In diffusion along the Σ11 (113)[1-10] symmetric tilt grain boundary in fcc Rh was studied in RPBE (remark: the same calculation in r2SCAN missed its lab check), where its Arrhenius activation energy for diffusion along [1-10], including any point-defect formation term equals 2.26 eV, its Arrhenius activation energy for diffusion along [33-2], including any point-defect formation term equals 2.91 eV, its minimum activation energy over directions, referenced to bulk diffusion equals -0.90 eV and its lowest grain-boundary diffusion activation energy relative to bulk, including the segregation energy equals -1.24 eV. Within PBEsol, F diffusion along the Σ9 (114)[1-10] STGB in bcc Mo (remark: the same calculation in r2SCAN missed its lab check) is found to have an Arrhenius activation energy for diffusion along [1-10], including any point-defect formation term of 0.77 eV, an Arrhenius activation energy for diffusion along [22-1], including any point-defect formation term of 3.04 eV, a minimum activation energy over directions, referenced to bulk diffusion of 0.12 eV and a lowest grain-boundary diffusion activation energy relative to bulk, including the segregation energy of -2.55 eV. N diffusion along the coincidence interface of Mo(110) with N-terminated WC-type TaN(0001) (15:14 surface unit cells, twist angle 0.4°, in-plane strain in TaN of 1.4% and -0.7%) was studied in RPBE (remark: the same calculation in r2SCAN missed its lab check; an idealized interface), where its Arrhenius activation energy for diffusion along [-111], including any point-defect formation term equals 2.17 eV, its Arrhenius activation energy for diffusion along [1-12], including any point-defect formation term equals 2.17 eV, its minimum activation energy over directions, referenced to bulk diffusion equals 1.49 eV and its lowest grain-boundary diffusion activation energy relative to bulk, including the segregation energy equals -0.44 eV. Si diffusion along the Ru(0001)/N-terminated TiN(111) coincidence interface (16:13 surface unit cells, twist angle 13.9°, in-plane strain in TiN of 0.3% and 0.3%) was studied in r2SCAN (remark: this method missed its lab check; an idealized interface), where its Arrhenius activation energy for diffusion along [2-1-10], including any point-defect formation term equals 2.98 eV, its Arrhenius activation energy for diffusion along [01-10], including any point-defect formation term equals 2.98 eV, its minimum activation energy over directions, referenced to bulk diffusion equals -1.34 eV and its lowest grain-boundary diffusion activation energy relative to bulk, including the segregation energy equals -1.89 eV. P migration along the hcp Ru (11-22)[1-100] symmetric tilt GB was studied in RPBE (remark: the same calculation in r2SCAN missed its lab check), where its Arrhenius activation energy for diffusion along [1-100], including any point-defect formation term equals 3.03 eV, its Arrhenius activation energy for diffusion along [11-2-3], including any point-defect formation term equals 2.50 eV, its minimum activation energy over directions, referenced to bulk diffusion equals -0.85 eV and its lowest grain-boundary diffusion activation energy relative to bulk, including the segregation energy equals -1.46 eV. Within PBEsol, Cu self-diffusion along the coincidence interface of Cu(111) with Ti-terminated TiN(111) (4:3 surface unit cells, twist angle 30°, in-plane strain in TiN of -2.4% and -2.4%) (remark: the same calculation in r2SCAN missed its lab check; an idealized interface) is found to have an Arrhenius activation energy for diffusion along [-101], including any point-defect formation term of 1.53 eV, an Arrhenius activation energy for diffusion along [1-21], including any point-defect formation term of 1.53 eV and a minimum activation energy over directions, referenced to bulk diffusion of -0.54 eV. titanium grain-boundary diffusion along the CSL Σ5 (310)[001] symmetric tilt boundary in face-centred cubic iridium was studied in r2SCAN (remark: this method missed its lab check), where its Arrhenius activation energy for diffusion along [001], including any point-defect formation term equals 2.51 eV. Zn diffusion along the coincidence interface of Cu(111) with Si-terminated 3C-SiC(111) (matched at 13:9 surface cells, rotated by 13.9°, SiC strained by -1.4% and -1.4%) was studied in PBEsol (remark: the same calculation in r2SCAN missed its lab check; an idealized interface), where its Arrhenius activation energy for diffusion along [-101], including any point-defect formation term equals 1.81 eV, its Arrhenius activation energy for diffusion along [1-21], including any point-defect formation term equals 1.81 eV, its minimum activation energy over directions, referenced to bulk diffusion equals -0.20 eV and its lowest grain-boundary diffusion activation energy relative to bulk, including the segregation energy equals -0.20 eV. titanium grain-boundary diffusion along the CSL Σ5 (310)[001] symmetric tilt boundary in face-centred cubic aluminum was studied in RPBE (remark: the same calculation in r2SCAN missed its lab check), where its Arrhenius activation energy for diffusion along [001], including any point-defect formation term equals 1.30 eV and its Arrhenius activation energy for diffusion along [1-30], including any point-defect formation term equals 1.65 eV. Si diffusion along the coincidence interface of Rh(111) with Si-terminated 3C-SiC(111) (4:3 surface unit cells, twist angle 30°, in-plane strain in SiC of 0.7% and 0.7%) was studied in RPBE (remark: the same calculation in r2SCAN missed its lab check; an idealized interface), where its Arrhenius activation energy for diffusion along [-101], including any point-defect formation term equals 2.14 eV, its Arrhenius activation energy for diffusion along [1-21], including any point-defect formation term equals 2.14 eV, its minimum activation energy over directions, referenced to bulk diffusion equals -0.48 eV and its lowest grain-boundary diffusion activation energy relative to bulk, including the segregation energy equals -0.59 eV. Si self-diffusion along the Σ7 (321)[-111] symmetric tilt grain boundary in diamond-cubic Si (charge 0) was studied in HSE06 (remark: not checked against measurements), where its Arrhenius activation energy for diffusion along [-111], including any point-defect formation term equals 3.15 eV and its Arrhenius activation energy for diffusion along [1-45], including any point-defect formation term equals 3.33 eV. Hf atom migration along the coincidence-matched Ir(111)/TiN(111) heterointerface with Ti-terminated TiN (16:13 surface unit cells, twist angle 13.9°, in-plane strain in TiN of 0.8% and 0.8%) was studied in r2SCAN (remark: this method missed its lab check; an idealized interface; metastable, as the host can rebuild around the defect), where its Arrhenius activation energy for diffusion along [-101], including any point-defect formation term equals 3.61 eV, its Arrhenius activation energy for diffusion along [1-21], including any point-defect formation term equals 3.61 eV, its minimum activation energy over directions, referenced to bulk diffusion equals -0.57 eV and its lowest grain-boundary diffusion activation energy relative to bulk, including the segregation energy equals -0.52 eV. Within RPBE, Co diffusion along the Σ27 (115)[1-10] symmetric tilt grain boundary in fcc Cu (remark: the same calculation in r2SCAN missed its lab check) is found to have an Arrhenius activation energy for diffusion along [1-10], including any point-defect formation term of 1.21 eV and an Arrhenius activation energy for diffusion along [55-2], including any point-defect formation term of 1.39 eV. H interface diffusion at the Mo(110) ∥ Ti(0001) CSL interface (surface cell ratio 15:14, misorientation 0.4°, Ti strain ε1 = 1.4%, ε2 = -0.6%) was studied in RPBE (remark: the same calculation in r2SCAN missed its lab check; an idealized interface; the defect probably lies lower away from the interface; a lower structure of the clean boundary exists), where its Arrhenius activation energy for diffusion along [-111], including any point-defect formation term equals 0.42 eV, its Arrhenius activation energy for diffusion along [1-12], including any point-defect formation term equals 0.31 eV, its minimum activation energy over directions, referenced to bulk diffusion equals 0.15 eV and its lowest grain-boundary diffusion activation energy relative to bulk, including the segregation energy equals -0.89 eV. Within RPBE, interphase-boundary diffusion of B along coincidence-matched Cu(111)/N-terminated WC-prototype TaN(0001) (4:3 surface unit cells, twist angle 30°, in-plane strain in TaN of -0.6% and -0.6%) (remark: the same calculation in r2SCAN missed its lab check; an idealized interface) is found to have an Arrhenius activation energy for diffusion along [-101], including any point-defect formation term of 0.82 eV, an Arrhenius activation energy for diffusion along [1-21], including any point-defect formation term of 0.82 eV, a minimum activation energy over directions, referenced to bulk diffusion of -0.06 eV and a lowest grain-boundary diffusion activation energy relative to bulk, including the segregation energy of -1.14 eV. Within r2SCAN, Rh self-diffusion along the coincidence interface of Rh(111) with N-terminated wurtzite AlN(000-1) (4:3 surface unit cells, twist angle 30°, in-plane strain in AlN of -0.1% and -0.1%) (remark: this method missed its lab check; an idealized interface) is found to have an Arrhenius activation energy for diffusion along [-101], including any point-defect formation term of 2.07 eV and an Arrhenius activation energy for diffusion along [1-21], including any point-defect formation term of 2.07 eV. Within r2SCAN, W diffusion along the coincidence interface of Ru(0001) with Al-terminated α-Al2O3(0001) (3:1 surface unit cells, twist angle 30°, in-plane strain in Al2O3 of -1.6% and -1.6%) (remark: this method missed its lab check; an idealized interface; not relaxed in its magnetic state; the cell's two interfaces act on each other across the thin layer) is found to have an Arrhenius activation energy for diffusion along [2-1-10], including any point-defect formation term of 3.30 eV and an Arrhenius activation energy for diffusion along [01-10], including any point-defect formation term of 3.30 eV. Within PBEsol, interphase-boundary diffusion of F along coincidence-matched Rh(111)/N-terminated WC-prototype TaN(0001) (16:13 surface unit cells, twist angle 13.9°, in-plane strain in TaN of 1.5% and 1.5%) (remark: the same calculation in r2SCAN missed its lab check; an idealized interface) is found to have an Arrhenius activation energy for diffusion along [-101], including any point-defect formation term of 2.52 eV and an Arrhenius activation energy for diffusion along [1-21], including any point-defect formation term of 2.52 eV. Within RPBE, Cu diffusion along the coincidence interface of Ru(0001) with β-Si3N4(0001) (25:3 surface unit cells, twist angle 30°, in-plane strain in Si3N4 of 2.6% and 2.6%) (remark: the same calculation in r2SCAN missed its lab check; an idealized interface) is found to have an Arrhenius activation energy for diffusion along [2-1-10], including any point-defect formation term of 3.15 eV, an Arrhenius activation energy for diffusion along [01-10], including any point-defect formation term of 3.15 eV, a minimum activation energy over directions, referenced to bulk diffusion of -1.28 eV and a lowest grain-boundary diffusion activation energy relative to bulk, including the segregation energy of -2.23 eV. diffusion of H through the fcc Au lattice was studied in PBEsol (remark: the same calculation in r2SCAN missed its lab check), where its Q = E_f + E_m (E_f = 0 if no defect must form) equals 0.12 eV. Within PBEsol, Al diffusion along the coincidence interface of Cu(111) with N-terminated wurtzite AlN(000-1) (13:9 surface unit cells, twist angle 13.9°, in-plane strain in AlN of -2.2% and -2.2%) (remark: the same calculation in r2SCAN missed its lab check; an idealized interface; the cell's two interfaces act on each other across the thin layer) is found to have an Arrhenius activation energy for diffusion along [-101], including any point-defect formation term of 0.97 eV and an Arrhenius activation energy for diffusion along [1-21], including any point-defect formation term of 0.97 eV. Within r2SCAN+rVV10, Cu diffusion along the coincidence interface of Ru(0001) with two sheets of graphene (13:16 surface unit cell match, twist angle 13.9°, graphene strain -1% and -1%) (remark: the same calculation in r2SCAN missed its lab check; an idealized interface) is found to have an Arrhenius activation energy for diffusion along [2-1-10], including any point-defect formation term of 3.20 eV, an Arrhenius activation energy for diffusion along [01-10], including any point-defect formation term of 3.20 eV, a minimum activation energy over directions, referenced to bulk diffusion of -1.76 eV and a lowest grain-boundary diffusion activation energy relative to bulk, including the segregation energy of -2.76 eV. Within PBEsol, Hf diffusion along the coincidence interface of Cu(111) with bcc Ta(110) (surface cell ratio 14:10, misorientation 10.2°, Ta strain ε1 = 3.1%, ε2 = -2.7%) (remark: the same calculation in r2SCAN missed its lab check; an idealized interface) is found to have an Arrhenius activation energy for diffusion along [-101], including any point-defect formation term of 1.79 eV, an Arrhenius activation energy for diffusion along [1-21], including any point-defect formation term of 1.79 eV, a minimum activation energy over directions, referenced to bulk diffusion of 0.04 eV and a lowest grain-boundary diffusion activation energy relative to bulk, including the segregation energy of -0.33 eV.